First-principles data

r²SCAN+U predicts that rhombohedral CoMn$_{2}$MoO$_{6}$ in R3, #146 has a ρ of 5.40 g/cm^3.